Crystal & Symmetry & Theory & Mean atomic volume [A^3/atom] \\
\hline
MgRh$_2$Zn$_2$ & P4/mbm, no. 127 & DFT (r2SCAN) & 14.5 \\
Al$_2$W$_5$ & R-3m, no. 166 & HSEsol & 15.3 \\
ordered K$_{0.5}$Na$_{0.5}$NbO$_3$ & P4/mmm, no. 123 & SevenNet-0 (machine-learned potential) & 13.1 \\
PbAs$_2$Te$_4$ & Cm, no. 8 & rev-vdW-DF2 & 29.9 \\
Ca$_2$ScO$_3$ & Immm, no. 71 & MACE-MPA-0 (machine-learned potential) & 13.5 \\
YBiV$_2$O$_8$ & I-4m2, no. 119 & r²SCAN+rVV10 & 13.7 \\
Mg3Zr2TaZn3Sn3 & P-1 & DFT (PBEsol) & 18.6 \\
ordered Hf$_{0.25}$Zr$_{0.5}$Ti$_{0.25}$SO & C2, no. 5 & rMS-RPBEl & 18.7 \\